DFT results

TaPd₄Cu₃ [#139] by DFT (r2SCAN) => size of the Pd NMR quadrupolar coupling C_Q 89.4 MHz, highest Pd NQR frequency 25.0 MHz